Computed values

Fr2RbLuF6 [Fm-3m]; r²SCAN+D3(BJ)-ATM; energy of formation: -3.57 eV/atom